First-principles data

Task: estimate the derived from HSE06, and from the study of doping limits (r2SCAN, against HSE06's band edges) result for Ba2SrTeO6 in R-3.
Answer: separation of the n-type and p-type Fermi-level pinning energies 2.83 eV

Q: What does r2SCAN meta-GGA give for InHf3N2 in P63/mmc?
A: The average volume per atom is 15.0 Å³/atom.

Q: What does r2SCAN+rVV10 give for a (001)-oriented surface of NaIn(SeO4)2 in C2/m?
A: The semilocal electron affinity χ = E_vac − EC is 3.42 eV and the ionization energy (IE) calculated with a semilocal XC functional is 6.68 eV.

Task: estimate the r2SCAN meta-GGA result for SmAgAs2 in Pnma.
Answer: average volume per atom 21.3 Å³/atom